First-principles data

initially clean Cu(111) with 4.6 Br atoms added per nm², recoil ejection of CuBr from the surface, 5.127 eV outward recoil normal to the surface applied to all of CuBr including shared ligands, one trajectory, 9 Cu-Cu and 2 Br-Cu bonds to the surface, Cu 2.02 Å below the highest atom, A = 0.66 nm², T = 0 K; r²SCAN molecular dynamics; maximum retarding force on the recoiling CuBr fragment 1.80 eV/Å; Δz of CuBr at F_max 1.31 Å; polar angle of the CuBr flight direction upon escape from the surface 24 degrees; lateral center-of-mass kinetic energy of CuBr upon detachment from the surface 0.02 eV; rovibrational kinetic energy of CuBr as it clears the surface 0.42 eV; E_kin of the slab at the instant the ejected CuBr clears the surface 0.21 eV